Crystal & Symmetry & Method & Average distance from Ca to its 10 nearest neighbors [Å] & Average distance from Mg to its 10 nearest neighbors [Å] \\
\hline
MgCaBa2N8 & C2 & r²SCAN & 2.661 & 2.720 \\